Computed values

formula & symmetry & method & result \\
\hline
intermetallic Nd3Ni6Ga2 & Im-3m & r2SCAN & bulk modulus B 98 GPa \\
intermetallic Ti2Ir & I4/mmm & r2SCAN & DOS at EF with SOC 0.39 per eV per atom; E_coh (SOC) 6.00 eV per atom \\
Fe3V2Sb(PO4)6 & R3 & r2SCAN+U & EFG Vzz (Sb) -0.039 ×10²¹ V/m²; EFG asymmetry (Sb) 0.00; unsigned quadrupole coupling constant (QCC) of Sb 0.510 MHz; highest-frequency Sb NQR line 0.153 MHz \\
Cs2PdF6 & Fm-3m & r2SCAN & B/G ratio 2.41; vl 2.48 km s⁻¹; shear wave velocity 1.28 km s⁻¹; average sound speed v_avg 1.44 km s⁻¹; T_Debye 157 K; κL,min 0.38 W/(m·K) \\
YMn2CP & Cmcm & r2SCAN & ε2 at 0.5 eV excluding the intraband (Drude) term 16; ε2 at 0.75 eV excluding the intraband (Drude) term 39; ε2 at 1 eV excluding the intraband (Drude) term 37; ε2 at 1.25 eV excluding the intraband (Drude) term 28; ε2 at 1.5 eV excluding the intraband (Drude) term 22; ε2 at 2 eV excluding the intraband (Drude) term 17 \\
Bi2CrSe4Cl & C2/m & r2SCAN+rVV10 & unsigned quadrupole coupling constant (QCC) of Cr 5.81 MHz; highest-frequency Cr NQR line 3.13 MHz; EFG Vzz (Cl) -7.45 ×10²¹ V/m²; EFG asymmetry (Cl) 0.59; unsigned quadrupole coupling constant (QCC) of Cl 14.7 MHz; highest-frequency Cl NQR line 7.77 MHz \\
intermetallic Ca3Mg2 & P4/mbm & r2SCAN & L* value 92; a* value -3; CIE 1976 b* coordinate 10; C* 11 \\
triclinic NiV2O6 & - & r2SCAN+U & 3d-projected electron count per Ni site in the occupied bands 8.1; occupied Ni 3d band centre relative to the VBM -2.58 eV; 3d-projected electron count per V site in the occupied bands 2.9; occupied V 3d band centre relative to the VBM -3.66 eV; 2p-projected electron count per O site in the occupied bands 4.8; occupied O 2p band centre relative to the VBM -2.93 eV \\
Na2Ga2GeO6 & C2/m & r2SCAN+SOC & valence-band spin-splitting energy 0.00 meV; valence-band spin-splitting constant 0.00 eV Å; spin-orbit-induced spin splitting in the conduction band 0.00 meV; spin-splitting strength α in the conduction band 0.00 eV Å \\
intermetallic NbPt6Al & P4/mmm & r2SCAN & ΔEf -0.7 eV per atom \\
C6H15NO2 & P-1 & r2SCAN+rVV10 & elastic constant C11 22.6 GPa; elastic constant C12 8.6 GPa; elastic constant C13 12.8 GPa; elastic constant C22 15.0 GPa; elastic constant C23 8.3 GPa; elastic constant C33 18.3 GPa \\
Y3Ru2Rh & Cmmm & r2SCAN & width of the energy range where the principal components of Re ε differ in sign 0.00 eV; average interband contribution to Im(ε) in the 800–2500 nm range 19 \\
Sc2Mo2Ge2C & C2/m & r2SCAN & volume 16 Å³/atom \\
BaCd2AsP & P3m1 & r2SCAN+rVV10 & volume 26 Å³/atom \\
intermetallic BaAu6Ga & R-3m & r2SCAN & ε2 at 0.5 eV excluding the intraband (Drude) term 79; ε2 at 0.75 eV excluding the intraband (Drude) term 49; ε2 at 1 eV excluding the intraband (Drude) term 32; ε2 at 1.25 eV excluding the intraband (Drude) term 21; ε2 at 1.5 eV excluding the intraband (Drude) term 20; ε2 at 2 eV excluding the intraband (Drude) term 19 \\
Cu2Al2TeS3 & C2 & r2SCAN & m*_DOS (electrons) 0.28 m0; electron effective density of states (Nc) at room temperature 3.8e+18 per cm³; energy separation between the two lowest conduction bands 0.96 eV; hole mass 0.90 m0; hole density-of-states effective mass 1.1 m0; VB effective density of states at room temperature 2.9e+19 per cm³ \\